| Compound | System | Theory | Remark | Shortest bond length between an C atom of the adsorbate and an Zn atom of the surface [Å] | Shortest bond length between an Mg atom of the adsorbate and an F atom of the surface [Å] | Largest change in Mg–C bond distance upon adsorption [Å] | Largest Δr(C–C) upon adsorption [Å] |
|---|---|---|---|---|---|---|---|
| MgCp2 adsorbed on fluorinated wurtzite ZnO(10-10), with 11.9 F per nm² | molecular adsorption, coverage 0.75 nm⁻² | r2SCAN+rVV10 | partly dissociated, with a bond stretched by over 18%; the gap nearly closes, so it's sensitive to the cell and method; the surface is metastable, as it has a lower form; a bond of the surface opens | 2.10 | 2.01 | 1.539 | 0.032 |